compound, space group, case, functional, remark, result
hafnium fluoride, "P21/c, monoclinic", at a temperature of 300 K, r²SCAN, -, lattice thermal conductivity within one 100 nm grain (a) 4.0 W/(m K); lattice thermal conductivity within one 100 nm grain (b) 4.0 W/(m K); lattice thermal conductivity within one 100 nm grain (c) 3.2 W/(m K)
Cd7MgO8, "P3m1, trigonal", -, r²SCAN, -, volume 15.6 Å³/atom
Ba4Hf3O10, "I4/mmm, tetragonal", at a temperature of 600 K, r²SCAN, -, frequency below which heat is carried (50%) 69 cm-1; frequency below which heat is carried (90%) 317 cm-1
LiO6OsPr2, "P21/c, monoclinic", -, HSE, -, electronic permittivity 4.68; refractive index 2.16; birefringence 0.052; reflectance below the gap 0.135; electronic polarisability 16.2 Å³ per formula unit
MgMnO6Ti2, "R3, rhombohedral", -, r2SCAN+U and HSE06, -, static dielectric constant 19.4
AgBS2, I-42d, -, r²SCAN, -, strongest Raman line 352 cm-1; strongest Raman line percent of area 22; strongest Raman line efficiency 220 ×10⁻⁹ per cm per sr; total Raman efficiency 1000 ×10⁻⁹ per cm per sr; mean electronic permittivity 7.04
BiBr6Fr2Li, "Fm-3m, cubic", -, r2SCAN+rVV10, -, rms displacement along one axis at 0 K (Fr) 0.047 Å; rms displacement along one axis at 0 K (Li) 0.115 Å; rms displacement along one axis at 0 K (Bi) 0.036 Å; rms displacement along one axis at 0 K (Br) 0.058 Å
CrO6ScSr3, "R-3c, rhombohedral", at a temperature of 300 K, r2SCAN+U, -, frequency below which heat is carried (50%) 92 cm-1; frequency below which heat is carried (90%) 311 cm-1
Li6Nb2O11Sr3, "Pmma, orthorhombic", -, r²SCAN, without LO-TO splitting, highest zone-center phonon frequency 787 cm-1
BiCrO6Sn, "P42nm, tetragonal", at a temperature of 300 K, r2SCAN+U, -, median free path (heat carriers) 110 nm; median speed (heat carriers) 3.3 km/s; median lifetime (heat carriers) 30 ps
lanthanum carbonate fluoride, "P-62m, hexagonal", -, HSE, -, electronic permittivity 2.95; refractive index 1.72; birefringence 0.113; reflectance below the gap 0.070; electronic polarisability 7.03 Å³ per formula unit
chromium gallium carbide, "P63/mmc, hexagonal", -, r²SCAN, -, highest phonon frequency 714 cm-1; mean phonon frequency 319 cm-1; Debye temperature of the mean phonon frequency 612 K; widest phonon gap 171 cm-1; zero point energy 59.3 meV/atom; isochoric specific heat at 298 K 0.430 J/(g K)
GeSeTe, "P1, triclinic", at a temperature of 600 K, r2SCAN+rVV10, -, frequency below which heat is carried (50%) 37 cm-1; frequency below which heat is carried (90%) 85 cm-1
AgSSe2SrY, "Cmcm, orthorhombic", electrons as charge carriers, r2SCAN + spin-orbit coupling, -, Seebeck coefficient at 300 K (doping 1e+18 per cm³) -449 μV/K; Seebeck coefficient at 300 K (doping 1e+19 per cm³) -256 μV/K; Seebeck coefficient at 300 K (doping 1e+20 per cm³) -98 μV/K; Seebeck coefficient at 300 K (doping 1e+21 per cm³) -30 μV/K
F5MnSr, "C2/c, monoclinic", -, r2SCAN+U, -, nearest neighbours (Mn–F) 1.82 Å; nearest neighbours (Sr–F) 2.40 Å
ErO2Rb, "R-3m, rhombohedral", -, r²SCAN, -, mean on site force constant (Rb) 57 N/m; mean on site force constant (Er) 235 N/m; mean on site force constant (O) 133 N/m